## non-crystalline SiO₂ with 4.1 surface OH groups per square nanometer, reaction O-H* + Hf(NO3)4 → O-Hf(NO3)3* + HNO3 at a full inhibitor layer of (dimethylamino)trimethylsilane (bound by SiMe3(NMe2) + H* → SiC3H9* + C2H7N; 2.8 per nm²), less one molecule per cell,, lateral cell area: 1.45 nm²
ωB97M-V//r2SCAN+rVV10 results
remark: not checked against measurements; one patch of a glass that a learned potential made; the slab has a lower form
transition-state energy relative to the separated reactants: -0.69 eV
reaction barrier from the adsorbed state: 0.39 eV
shift of the transition-state energy by the inhibitor, inhibited less uninhibited surface, each at its best site: -0.13 eV
ΔE, separated reactants → adsorbed products: -0.75 eV
overall reaction energy, separated reactants to separated products: 0.09 eV

## 4H-SiC (P63mc), Mg on Si's site next to interstitial H, 4H polytype, charge -1, Cs symmetry
r2SCAN results
H-C bond distance at the defect site: 1.086 Å
net μ_spin: 0 μB